transfer of one iodine atom from AlI3* to the surface, leaving AlI2*, on Cl-modified NiAl(110) (Al/Ni-terminated, 7.5 preadsorbed Cl/nm²), 0.94 nm² of surface per periodic cell; harmonic transition-state theory on RPBE//rev-vdW-DF2 (remark: it may split as it lands; the saddle has no imaginary mode on a rigid slab; may be too fast, as any rise to the separated fragments isn't counted); log10 of the rate constant of the forward reaction in s⁻¹ at 200 °C: 7.0; log10 of the rate constant of the forward reaction in s⁻¹ at 300 °C: 7.9; log10 of the rate constant of the forward reaction in s⁻¹ at 400 °C: 8.6
aqueous cleavage of the Ge-O bond of Ge(GeH3)2(OH)-OGeH3 (a cluster model of germanium's native oxide) by acid hydrolysis with H3O⁺, 3 added explicit waters, c(etchant) = 1 mol/L, along the associative path; ωB97M-V/SMD//B3LYP-D4 (remark: this method missed its lab check); gas-phase electronic energy term in the Gibbs free energy barrier ΔG‡ at 25 °C: -92.6 kJ/mol; solvation contribution to the Gibbs free energy of activation (implicit solvent, 25 °C): 52.0 kJ/mol; ZPE part of the Gibbs barrier (25 °C): 11.1 kJ/mol; thermal enthalpy correction to ΔG‡ (excluding ZPE) at 25 °C: -3.2 kJ/mol; entropy correction (-TΔS) to the Gibbs activation energy at 25 °C: 63.5 kJ/mol
the reaction Ru(dmpd)2* → Ru(CH3C(CH)CHC(CH2)CH3)(dmpd)* + H* on Ru(10-15) precovered with 5.9 CO per nm², 1.69 nm² cell, dmpd: 2,4-dimethylpentadienyl; r2SCAN+rVV10//rev-vdW-DF2 (remark: the same calculation in rev-vdW-DF2 missed its lab check on clean surfaces' barriers; the top lies below the separated reactants or products); intrinsic activation energy of the surface step, from the adsorbed reactant: -0.02 eV
reaction SiH3Cl* → SiH3* + Cl* on Ni/Si-terminated NiSi(111) precovered with 1.9 (Cp) per nm², 1.54 nm² of surface per periodic cell; harmonic transition-state theory on RPBE//rev-vdW-DF2; log10 of the reverse rate constant in s⁻¹ at 300 °C, per site at unit coverages: -3.1; log10 of the probability of reaction per impinging gas molecule at 300 °C, provided the layer does not block it: -8.2
m-hafnium oxide, Rh_Hf, charge +1, spin 1, about C1 symmetry, nucleus: O with 1 Rh at 1.90 Å and 2 Hf at 2.09 to 2.17 Å, 1.9 Å from the atom with the most spin; r2SCAN on HSE06 geometries; ¹⁷O quadrupole coupling constant: -6.02 MHz; spin density integrated over the atom's Voronoi cell: 0.133 electrons
boron nitride [F-43m], V_N–Be_B complex, charge +1, spin 1/2, about C3v symmetry, nucleus: B with 4 N at 1.55 to 1.57 Å, 2.57 Å from the atom with the most spin, mean of 3 alike, the lower in isotropic coupling's size of 2 such; HSE06 (remark: in a test radical the isotropic part was over 25% off the all-electron value); A(¹¹B) principal value (smallest in magnitude): 1.84 MHz; middle ¹¹B hyperfine tensor eigenvalue (ordered by magnitude): 1.84 MHz; principal ¹¹B hyperfine coupling constant with the largest absolute value: 4.05 MHz; core-polarization correction to the ¹¹B Fermi-contact hyperfine coupling: -0.16 MHz
TeO2 (amorphous), reaction Te-O + NH3 → Te-NH2 + H-O of one molecule with one Te-O bond, single typical site: bond length 1.99 Å, Te under attack with 4 O neighbors, departing O with 2 Te neighbors and a bond angle of 126°; transition-state theory on r2SCAN+rVV10 (remark: not checked against measurements; a learned potential made the glass; a higher saddle may lie on the way; no tunnelling or back reaction); lg A at 900 °C (prefactor A in s⁻¹, incl. ZPVE contribution): 13.0
amorphous In-Ga-Zn-O (In:Ga:Zn = 2:1:2), O atom (of a hydroxyl; neighbours Ga at 1.86 Å (which has 4 O), Zn at 2.00 Å (4 O); H at 0.975 Å; 0.97 Å from the defect) at interstitial H (charge +1; as a hydroxyl; nearest metals Ga at 2.4 Å, Zn at 2.4 Å, Ga at 2.9 Å, Zn at 3.0 Å and In at 3.3 Å); LAK ΔSCF on r2SCAN geometries (remark: a learned potential made the glass; without the cell's charged background, about 0.2 eV higher per unit of positive charge); XPS chemical shift ΔEb of the O 1s level relative to its mean in the defect-free film: 2.30 eV
wurtzite gallium nitride, Rh_Ga, charge +1, spin 1/2, about C1 symmetry, nucleus: Rh with 4 N at 1.95 to 2.00 Å, part of the defect and with the most spin; HSE06 (remark: transition-metal guests' couplings missed their lab check; the orbital term is left out, and may be large); ¹⁰³Rh isotropic hyperfine coupling constant A_iso: 40.1 MHz; anisotropic ¹⁰³Rh hyperfine constant b (A∥ = a + 2b): 21.2 MHz
theta-alumina, Si_Al–Hf_Al complex, charge -1, spin 1/2, on the Al site with 4 O at a mean 1.77 Å and the Al site with 6 O at a mean 1.93 Å, about Cs symmetry, nucleus: O with 3 Al at 1.78 to 1.82 Å, 3.31 Å from the atom with the most spin; r2SCAN on HSE06 geometries (remark: in a test radical the isotropic part was over 25% off the all-electron value); isotropic ¹⁷O HFCC: -110 MHz; A_dip(¹⁷O) (A∥ = A_iso + 2A_dip): -11.1 MHz
B4 zinc oxide, V_O–Li_Zn complex, charge 0, spin 1/2, about Cs symmetry, nucleus: O with 4 Zn at 1.95 to 1.99 Å, 1.95 Å from the atom with the most spin, mean of 2 alike; HSE06 (remark: this charge is never the stable one); isotropic ¹⁷O HFCC: -20.3 MHz; A_dip(¹⁷O) (A∥ = A_iso + 2A_dip): -3.74 MHz; ¹⁷O quadrupole coupling constant: -0.88 MHz; electric field gradient asymmetry parameter: 0.34; spin density integrated over the atom's Voronoi cell: 0.024 electrons; spin-up minus spin-down s occupation in the atom's PAW sphere: 0.002 electrons
Al4Sb3As [P-43m], Pt on Al's site, an ordered alloy; DD-RSH-CAM; nearest-neighbour distance dNN of Pt (neighbour: As), charge -2: 2.45 Å; Pt off-site displacement, q = -2: 0.14 Å
amorphous Ga-Zn-O with Ga:Zn = 5:1, O atom (bonded to 2 Ga and 1 Zn; 3.07 Å from the defect) at interstitial H (charge -1; as a hydroxyl; nearest metals Ga at 2.4 Å, Ga at 2.5 Å, Ga at 2.5 Å, Ga at 2.7 Å and Ga at 2.9 Å); HSE06 on r2SCAN geometries (remark: such values missed their lab check; a learned potential made the glass; metals trap two of the electrons; includes a lasting rearrangement of the glass); ¹⁷O quadrupole coupling C_Q (eQV_zz/h): 5.33 MHz
InF3(01-12) surface, reaction In* + 3 F* + CH3CN(g) → In vacancy + InF3(CH3CN)(g) at a top In atom (originally bonded to 6 F), simulation cell with a 1.17 nm² cross-section parallel to the surface; rev-vdW-DF2//r2SCAN+rVV10 (remark: not checked against measurements); ΔE_rxn per atom removed (overall reaction): 3.26 eV
otherwise clean Ge(001)-2×1, reaction Ga(C2H5)2* → GaC2H5* + H* + C2H4(g) (β-hydride elimination; the group's β H atom goes to a surface Ge atom that is three or more bonds from its site) at the two atoms of one dimer (Ge-Ga(C2H5)2 and Ge-H), 2.56 nm² cell; r2SCAN+rVV10 (remark: not checked against measurements; the surface rearranged as it relaxed); barrier height: 0.80 eV; reverse activation energy from the adsorbed products: 0.63 eV
a-Hf0.5Zr0.5O2 on a-SiO2, O atom (bonded to 2 Hf at 2.05 to 2.21 Å and 2 Zr at 2.14 to 2.83 Å; 4.9 Å from the defect's centre; 2.8 Å into the amorphous Hf0.5Zr0.5O2 from the interface) at an O vacancy (charge +2; 5.6 Å into the amorphous Hf0.5Zr0.5O2 from the interface) in a stack; HSE06 ΔSCF (remark: atoms' shifts narrowly missed their lab check; one small model of the interface; includes a wider rearrangement of the stack); O 1s BE shift vs. the same atom without the defect: 0.27 eV